{"compound": "trigonal Pd-Ni-Au-In compound PdNiAuIn2", "space_group": "P3m1", "system": "(11-20) surface plane, 6.6 Å slab", "method": "MACE-MPA-0 (machine-learned potential)", "E_surf [J/m^2]": 0.8}
{"compound": "tetragonal Mo-Al compound MoAl", "space_group": "P4/nmm", "system": "(100) surface plane, 8.0 Å slab", "method": "PBEsol", "E_surf [J/m^2]": 2.8}
{"compound": "tetragonal calcium manganese germanide (CaMn4Ge6)", "space_group": "I-42m", "system": "(001) surface plane, 13.1 Å slab", "method": "HSE06", "remark": "doubtful: it includes the strain energy of another functional's geometry", "E_surf [J/m^2]": 0.8}
{"compound": "tetragonal hafnium tantalum silicide (Hf2TaSi2)", "space_group": "P4/mbm", "system": "(100) surface plane, 16.9 Å slab", "method": "HSE06", "remark": "doubtful: it includes the strain energy of another functional's geometry", "E_surf [J/m^2]": 2.9}